Simulation summary

Formula	Space group	System	Functional	Calculated band gap [eV]
CaLaPd4Ga2	-	(11-20) film, about 9 Å thick, with Sr for the outermost Ca	DFT-r2SCAN	0.00
cubic IrPt3	Pm-3m	(311)-oriented surface, 11.7 Å thick	HSEsol	0.00
orthorhombic TiW2NbO8	Cmmm	(010)-oriented surface, 10.3 Å thick	DFT-HSE06	0.00
monoclinic SrSnS2	P2_1/m	(100)-oriented surface, 8.4 Å thick	optB86b-vdW	1.34